Calculated properties

Task: estimate the optB86b-vdW result for EuB6 [Pm-3m].
Answer: spin moment of Eu 6.66 μB

Task: estimate the BEEF-vdW result for EuCd2P2 [P-3m1].
Answer: spin moment of Eu 6.84 μB